With DFT (LDA), we obtain for InAl<sub>2</sub>PBi<sub>2</sub> (P3m1, No. 156) an atomic volume of 29 Å³ per atom.
With PBEsol on HSE06 bands + spin-orbit coupling, we obtain for BeHgS<sub>2</sub> (P-4m2, No. 115) (-2.25% axial strain in the [001] direction) (remark: doubtful) an isotropically averaged electron mobility μ<sub>e</sub> at 300 K of 211.3 cm²/(V s), a μ<sub>n</sub> (∥ stress, 300 K) of 225.1 cm²/(V s), an average electron mobility perpendicular to the stress at 300 K of 204.4 cm²/(V s), an orientation-averaged mobility of holes at 300 K of 34.79 cm²/(V s), a μ<sub>h</sub> along the stress axis at 300 K of 42.67 cm²/(V s) and a mean hole mobility transverse to the applied stress at 300 K of 30.85 cm²/(V s).
With PBEsol+SOC, we obtain for cubic calcium ferrate(IV) (Pm-3m, No. 221) (lattice fixed to that of SrFeO<sub>3</sub>) a calculated electronic band gap of 0.0 eV.
Calculations on Ti<sub>5</sub>Ge (Cmmm, No. 65) with DFT (LDA) yield a mean density of states in a window of roughly ±0.2 eV centred on E<sub>F</sub> of 1.170 states/eV per atom.
With DFT (PBEsol), we obtain for Cr3Mo2WB6 (C2) (on the lattice of Ta3Mo2WB6) a mean density of states in a window of roughly ±0.4 eV centred on E<sub>F</sub> of 0.786 states/eV per atom.
Calculations on CaRhO6Br (P312) with DFT (r2SCAN) (remark: doubtful) yield a static dielectric constant ε<sub>0</sub> of 14.
With hybrid DFT (HSE06), we obtain for Ni<sub>2</sub>AuGa (P4/mmm, No. 123) (under biaxial strain of -1.2% in the (001) plane) an atomic volume of 13 Å³ per atom.
Calculations on Hf2Ti2O (P4/mmm) (-1% uniaxial strain along [110]) with rSCAN yield an atomic volume of 16 Å³ per atom.